Computed values

formula  symmetry  theory  shear modulus [GPa]  Young's modulus [GPa]
GeH3Tb2  No. 63  DFT (r2SCAN)  57  140
CaHf3S6  C2/m  r2SCAN+rVV10  39  96
LiAlSiS4  I222  DFT (r2SCAN)  11  28
Ga3NiTa5  No. 193  DFT (r2SCAN)  113  285